HISS predicts that a C vacancy near the nitrided SiO2/4H-SiC interfaces on both polar faces (3.8 Å into the 4H-SiC from interface 1, the Si face, (0001), of 4H-SiC against nitrided SiO2, at a site bonded to 4 Si) (remark: one site in one model; a metastable level in HSE06; the same calculation in HSE06 missed its lab check) has an ε(0/-1) − E_VBM, 4H-SiC of 3.11 eV and an ε(-1/-2) − E_VBM, 4H-SiC of 2.85 eV.
TASK predicts that V_Si near the interface of Al2O3 on the 4H polytype of SiC, (0001) face (interface 1 between Al2O3 and the Si face, (0001), of 4H-SiC, site 0.8 Å into the 4H-SiC, bonded to 3 C and 1 O) (remark: one site in one model; a metastable level in HSE06; the defect moves or rebonds away from this site; not converged with the cell's size; the same calculation in HSE06 missed its lab check) has an ε(-3/-4) − E_VBM, 4H-SiC of 1.09 eV.